Calculated properties

[GLLB-SC] ZrSe₂I₂ [P-1, #2]: hole effective mass (harmonic mean over directions) = 1.241 m_e
[rVV10] Ca2HgI4 [R-3m]: hole effective mass (harmonic mean over directions) = 0.618 m_e, shear modulus (VRH average) = 7.38 GPa, modulus of elasticity (Hill average) = 18.86 GPa, second-order elastic constant C11 = 28.51 GPa, second-order elastic constant C12 = 8.33 GPa
[LAK] Cu₃Sc₂InO₆ [C2/m, #12] (remark: doubtful): hole effective mass (harmonic mean over directions) = 2.639 m_e
[DFT (r2SCAN)] InGa₄P₄Sb [Imm2, #44]: hole effective mass (harmonic mean over directions) = 0.315 m_e
[DFT (LDA)] ScPS₄ [P-1, #2]: hole effective mass (harmonic mean over directions) = 1.344 m_e
[DFT-PBEsol] ordered TlCl₀.₆Br₀.₄ [C2/m, #12]: hole effective mass (harmonic mean over directions) = 0.451 m_e, shear modulus (VRH average) = 6.26 GPa, modulus of elasticity (Hill average) = 16.88 GPa, νH = 0.349, polycrystalline longitudinal sound velocity = 2.042 km/s
[TM] Sc₂SeSTe [Cm, #8]: hole effective mass (harmonic mean over directions) = 0.485 m_e
[DFT (LDA)] CaSn₂Te₃ [Immm, #71] (remark: doubtful): hole effective mass (harmonic mean over directions) = 0.105 m_e